DFT results

compound & system & functional & remark & result \\
\hline
adsorbate-free Co(0001) & I atom (bonded to Hf, and to 3 Co of the surface) of intact adsorbed HfI4, adsorbate coverage of 1.19 per nm² & PBEsol ΔSCF on r2SCAN+rVV10 geometries & not checked against measurements & I 3d5/2 BE shift (after adding the work function of the surface without adsorbates, reference: I attached to Hf in HfI$_4$ vapor) -1.21 eV \\
(2×1)-reconstructed Si(100) surface with one Si–NH$_2$ and one Si–H per dimer, all Si–NH$_2$ on the same side of the row & I atom (no bond to the surface; accepting 2 H bonds from N) of reacted SiH2I2 (split into H2ISi (on N) and I (with no bond to the surface)), adsorbate coverage of 0.85 per nm² & HSE06 ΔSCF on r2SCAN+rVV10 geometries & not checked against measurements; other products may be lower & I 3d5/2 BE shift (reference: I attached to Si in SiH$_2$I$_2$ vapor) -4.28 eV \\
pristine β-Si$_3$N$_4$(0001) & I atom (in H2ISi; bonded to Si, and to Si of the surface) of reacted SiH2I2 (split into H2ISi (on N and Si) and I (on Si)), adsorbate coverage of 0.67 per nm² & HSE06 ΔSCF on r2SCAN+rVV10 geometries & not checked against measurements; the surface is metastable, as it has a lower form; other products may be lower & I 3d5/2 BE shift (reference: I attached to Si in SiH$_2$I$_2$ vapor) -0.06 eV \\
HfO$_2$($\bar{1}$11) (monoclinic, hydroxylated, 2.3 terminal OH nm⁻² + 2.3 bridging OH nm⁻²) & I atom (bonded to H, and to Hf of the surface) of intact adsorbed HI, adsorbate coverage of 0.76 per nm² & PBEsol ΔSCF on r2SCAN+rVV10 geometries & not checked against measurements; at best metastable, as a reacted form is lower & I 3d5/2 BE shift (reference: I attached to H in HI vapor) -1.33 eV \\
bare NiSi(010), in the setting Pnma, whose b is the shortest axis & I atom (in I2Ti; bonded to Ti, and to Ni of the surface; one of 2 alike) of reacted TiI4 (split into I2Ti (on Ni and Si), I (on Si) and I (on Ni)), coverage 0.89 per nm² & PBEsol ΔSCF on r2SCAN+rVV10 geometries & not checked against measurements; the thin slab distorts; the surface is metastable, as it has a lower form; other products may be lower & core-level I 3d5/2 binding-energy shift (relative to I bonded to Ti in gaseous titanium tetraiodide, after adding the adsorbate-free surface's work function) -2.18 eV \\
bare monoclinic ZrO2(-111) & I atom (in I3Ti; bonded to Ti) of reacted TiI4 (split into I3Ti (on O and Zr) and I (on Zr)), coverage 0.75 per nm² & r2SCAN ΔSCF on r2SCAN+rVV10 geometries & not checked against measurements; other products may be lower & core-level I 3d5/2 binding-energy shift (relative to I bonded to Ti in gaseous titanium tetraiodide) -2.24 eV; initial-state part of the I 3d5/2 shift (relative to I bonded to Ti in gaseous titanium tetraiodide) -1.26 eV; final-state (screening) part of the I 3d5/2 shift (relative to I bonded to Ti in gaseous titanium tetraiodide) -0.98 eV \\
bare CoSi2(111), ending in a Si-Co-Si trilayer & I atom (bonded to Si, and to Si and Co of the surface; one of 2 alike) of intact adsorbed SiI4, coverage 0.91 per nm² & r2SCAN ΔSCF on r2SCAN+rVV10 geometries & not checked against measurements; at best metastable, as a reacted form is lower & I 3d5/2 BE shift (after adding the work function of the surface without adsorbates, reference: I attached to Si in SiI$_4$ vapor) -1.47 eV; I 3d5/2 BE shift, initial-state part (adsorbate-free surface WF added, reference: I bonded to Si in gas-phase SiI$_4$) 1.23 eV; electronic relaxation part of the work-function-corrected iodine 3d5/2 XPS shift vs. I attached to Si in SiI$_4$ vapour (Φ of the adsorbate-free surface added) -2.70 eV \\
gaseous iodoethane (EtI) & I atom (bonded to C), molecule in vacuo & all-electron r2SCAN ΔSCF on r2SCAN+rVV10 geometries & - & I 3d5/2 BE shift (reference: I attached to H in HI vapor) -1.19 eV \\
adsorbate-free Ru(0001) & I atom (bonded to Ti, and to Ru of the surface; one of 2 alike) of intact adsorbed TiI4, adsorbate coverage of 0.99 per nm² & RPBE ΔSCF on r2SCAN+rVV10 geometries & not checked against measurements; partly dissociated, with a bond stretched by over 18%; at best metastable, as a reacted form is lower & core-level I 3d5/2 binding-energy shift (relative to I bonded to Ti in gaseous titanium tetraiodide, after adding the adsorbate-free surface's work function) -1.53 eV \\
bare, unpassivated (101) surface of the anatase polymorph of TiO$_2$ & I atom (bonded to Hf, and to Ti of the surface; one of 3 alike) of intact adsorbed HfI4, adsorbate coverage of 0.86 per nm² & r2SCAN ΔSCF on r2SCAN+rVV10 geometries & not checked against measurements & I 3d5/2 BE shift (reference: I attached to Hf in HfI$_4$ vapor) -1.90 eV; ΔBE_initial(I 3d5/2) vs. I bonded to Hf in HfI$_4$(g) -0.53 eV; core-hole screening part of the I 3d5/2 CLS relative to I bonded to Hf in an isolated HfI$_4$ molecule -1.37 eV \\
adsorbate-free Cu(111) & I atom (bonded to C, and to 3 Cu of the surface) of intact adsorbed CF3I, adsorbate coverage of 1.14 per nm² & RPBE ΔSCF on r2SCAN+rVV10 geometries & not checked against measurements & I 3d5/2 BE shift (after adding the work function of the surface without adsorbates, reference: I attached to C in CF$_3$I vapor) -2.73 eV \\
bare W(110) & I atom (in I3Ti; bonded to Ti, and to 3 W of the surface; one of 2 alike) of reacted TiI4 (split into I3Ti (on W) and I (on W)), coverage 0.88 per nm² & RPBE ΔSCF on r2SCAN+rVV10 geometries & not checked against measurements; other products may be lower & core-level I 3d5/2 binding-energy shift (relative to I bonded to Ti in gaseous titanium tetraiodide, after adding the adsorbate-free surface's work function) -0.92 eV \\